First-principles data

B at the Σ3 STGB (boundary plane (111), tilt axis [1-10]) in bcc W, interstitial segregant, 2.87 atoms/nm² of boundary / r²SCAN / shortest B-W distance 2.20 Å / Bader charge of the B solute -1.08 e / expansion normal to the boundary, relative to the clean one 0.07 Å